Simulation summary

zinc-blende GaP (space group F$\bar{4}$3m) / r²SCAN / formation energy per atom -0.52 eV atom⁻¹; vs experiment: formation enthalpy -102 kJ/mol (cubic)
Cd2NF (space group P-3m1) / GGA-PBE / formation energy per atom -0.35 eV atom⁻¹
PbVNSb (space group P3m1) / PET-OMat-S (machine-learned potential) / formation energy per atom -0.18 eV atom⁻¹
orthorhombic AlB$_{5}$P$_{6}$ (space group Amm2) / optB88-vdW (remark: doubtful: it includes the strain energy of another functional's geometry) / formation energy per atom 0.05 eV atom⁻¹